First-principles data

clean GaN (11-20) facet, neutral Sn atom on Ga's site, surface cell area 1.14 nm² by HSE06-D3(BJ)//r²SCAN+rVV10 (remark: r2SCAN+rVV10 missed its lab check; its electronic state is in doubt; may include the trapping of the dopant's carrier) => segregation energy from the fifth atomic layer to the top atomic layer (negative if favourable) -2.09 eV, segregation energy from the fifth atomic layer to the second atomic layer (negative if favourable) -0.66 eV, segregation energy from the fifth atomic layer to the third atomic layer (negative if favourable) -0.51 eV, segregation energy from the fifth atomic layer to the fourth atomic layer (negative if favourable) -0.17 eV